First-principles data

- tungsten digermanide in I4/mmm, tetragonal: SCAN+rVV10 density of states within about 0.4 eV of the Fermi level 0.230 states/eV per atom
- purple gold (AuAl₂), tin atom occupying an aluminum lattice site (Sn_Al), 1 in every 16 substituted: rMGGAC density of states within about 0.4 eV of the Fermi level 0.267 states/eV per atom
- Zr5Pb3O in P63/mcm, Cl substituting for O, 1 in 4: r2SCAN density of states within about 0.4 eV of the Fermi level 0.515 states/eV per atom
- Ti₃Mn₈Ga in P3m1, trigonal, zirconium atom occupying a titanium lattice site (Zr_Ti) (next to 12 Mn and 4 Ti), 1 in every 9 substituted: MS-B86bl density of states within about 0.4 eV of the Fermi level 1.071 states/eV per atom
- Nb8Cu in Fmmm: SCAN+rVV10 density of states within about 0.4 eV of the Fermi level 1.023 states/eV per atom
- MnFe₆Ga₆ in Immm, orthorhombic, neutral gallium vacancy (V_Ga) (10-fold site), cell size N_atoms = 26: r2SCAN+rVV10 density of states within about 0.4 eV of the Fermi level 0.460 states/eV per atom, spin polarisation near the Fermi level -25.49 %, net spin moment of the cell 32.62 μB, largest spin moment on one atom 3.973 μB
- Au₄GeSb₃ in Pm3̄m, cubic, neutral gold vacancy (V_Au) (next to 6 Sb), cell size N_atoms = 32: HSE06 density of states within about 0.4 eV of the Fermi level 0.386 states/eV per atom
- LaScGa6 in P4/mmm, Al substituting for Ga (next to 8 Ga, 2 La and 2 Sc), 1 in 24: PBEsol density of states within about 0.4 eV of the Fermi level 0.443 states/eV per atom